Simulation summary

compound, case, theory, remark, "charge transition level above the Si VBM for 0 → -1, at the fixed geometry of the initial charge state [eV]", "structural relaxation energy after vertical charging, q = 0 to q = -1 [eV]", "charge transition level above the Si VBM for -1 → 0, at the fixed geometry of the initial charge state [eV]", "structural relaxation energy after vertical charging, q = -1 to q = 0 [eV]", mass-weighted displacement ΔQ between charge states 0 and -1 [amu^½ Å]
SiO2/Si(110), "Si dangling bond (backed by three Si, a centre of the Pb family) near the interface, 0.8 Å on the silicon side of interface no. 2", HSE, one site in one model; one charge is only metastable; this method failed its lab check, 1.41, 0.27, 0.74, 0.40, 2.7